Relaxed structures from a DFT study of the aqueous oxidation of the Si-H bond of Si(OH)3-H by H2O2 with HF; 3 further explicit waters, its parts already together, multistep oxidation

They can include metastable forms and fragments. Learned potentials proposed many of the starting structures.

The reactants' complex (1 F, 13 H, 8 O and 1 Si atoms, singlet), relaxed in B3LYP-D4 in a continuum of water:
23
pbc="F F F"
O -0.48 -2.336 -0.241
Si -1.19 -1.342 -1.329
O -1.86 -0.043 -0.554
O -0.16 -0.789 -2.474
H -2.22 -2.103 -2.05
O -1.805 -0.098 2.202
O -1.536 1.239 2.671
F 0.539 -1.177 1.887
O -0.441 2.119 0.281
O 2.395 -0.17 -1.613
O 1.647 0.648 0.784
H 0.903 1.303 0.576
H -2.013 -0.113 0.421
H 0.755 -0.53 -2.211
H -0.904 -0.534 2.213
H 2.97 -0.954 -1.624
H -1.19 1.692 1.862
H -0.06 -1.953 0.574
H -0.429 2.984 -0.157
H 2.875 0.507 -2.119
H -0.97 1.507 -0.284
H 1.99 0.325 -0.104
H 1.183 -0.181 1.291

The products' complex (1 F, 13 H, 8 O and 1 Si atoms, singlet), relaxed in B3LYP-D4 in a continuum of water:
23
pbc="F F F"
O 2.164 -1.025 0.961
Si 1.268 -2.092 0.127
O 1.164 -1.773 -1.461
O -0.175 -2.387 0.812
H 1.468 1.924 2.072
O 1.042 1.367 1.403
O -1.535 0.936 2.056
F 2.105 -3.462 0.227
O 0.746 2.329 -1.154
O -0.566 0.182 -2.099
O -2.11 -0.722 -0.056
H 1.773 -0.131 1.163
H 0.538 -1.066 -1.773
H -0.956 -1.851 0.512
H -2.071 1.743 2.018
H -0.101 1.021 -1.826
H -1.848 0.381 1.301
H 0.923 2.043 -0.224
H 1.621 2.415 -1.563
H -1.701 -0.357 -0.88
H 0.097 1.25 1.702
H -0.854 0.31 -3.016
H -2.995 -1.034 -0.3

An intermediate (1 F, 13 H, 8 O and 1 Si atoms, singlet), relaxed in B3LYP-D4 in a continuum of water:
23
pbc="F F F"
O 0.811 0.02 -1.081
Si 1.9 -0.518 0.39
O 0.59 -1.401 0.959
O 1.979 1.11 0.778
H 2.781 -1.121 -0.622
O -2.461 -0.889 -0.516
O -2.1 -1.143 0.856
F 2.914 -0.988 1.679
O -0.499 -2.005 -2.133
O -0.291 2.524 1.568
O -1.343 1.558 -0.693
H 0.404 -0.758 -1.575
H -1.109 -1.242 0.825
H 2.599 1.3 1.498
H -2.194 0.062 -0.633
H -0.741 -1.929 -3.069
H 0.537 2.03 1.366
H -1.307 -1.744 -1.631
H 0.774 -1.899 1.77
H -0.641 2.113 2.373
H -1.101 2.008 0.162
H 0.052 0.658 -0.94
H -1.554 2.256 -1.331

An intermediate (1 F, 13 H, 8 O and 1 Si atoms, singlet), relaxed in B3LYP-D4 in a continuum of water:
23
pbc="F F F"
O 1.555 0.922 -0.238
Si 0.826 -0.644 -0.584
O -0.407 0.022 -1.523
O 0.465 -0.829 1.048
H 2.057 -1.153 -1.24
O -1.033 -2.754 -0.434
O 0.268 -2.384 -0.97
F 1.686 -4.321 -0.549
O 0.168 2.689 0.848
O -1.801 2.239 -0.756
O -0.188 1.116 2.854
H 2.116 1.262 -0.951
H -0.998 -0.619 -1.944
H -1.349 1.438 -1.128
H -1.563 -2.872 -1.242
H -0.034 -1.631 1.263
H 1.112 -3.513 -0.715
H -0.06 2.204 1.716
H 0.813 1.997 0.369
H -0.669 2.65 0.265
H -1.888 2.859 -1.497
H -1.104 0.978 3.14
H 0.027 0.344 2.27

An intermediate (1 F, 13 H, 8 O and 1 Si atoms, singlet), relaxed in B3LYP-D4 in a continuum of water:
23
pbc="F F F"
O 2.254 -1.311 -1.189
Si 0.657 -0.938 -1.482
O 0.37 -1.422 0.346
O 0.203 0.636 -1.093
H -0.393 -1.933 -1.783
O 0.775 -0.703 -3.228
O 1.79 0.282 -3.596
F 1.657 -0.028 2.228
O -2.148 1.391 2.302
O 0.382 1.753 1.332
O -2.084 -1.162 1.205
H 2.841 -1.152 -1.944
H -0.587 -1.334 0.666
H 0.163 1.249 -1.842
H -0.528 1.699 1.719
H 2.322 -0.217 -4.241
H 0.284 1.426 0.395
H -2.253 1.412 3.267
H -2.82 2.003 1.961
H 0.938 -1.002 1.04
H 1.091 0.819 1.873
H -2.732 -1.212 0.484
H -2.181 -0.255 1.579
